{"formula": "Cu₃ZnGa₂", "sg": "P4/mmm, #123", "case": "in the Ir₃ZnGa₂ lattice", "xc": "hybrid DFT (HSE06)", "lowest zone-center optical phonon frequency (negative if imaginary) [cm⁻¹]": 71.34}